{"compound": "orthorhombic Nd2CuGe3 (113)", "space_group": "#69", "method": "r²SCAN", "surface energy [J/m^2]": 1.1}
{"compound": "monoclinic ZrSnF6 (001)", "space_group": "#13", "method": "r²SCAN+rVV10", "surface energy [J/m^2]": 0.5}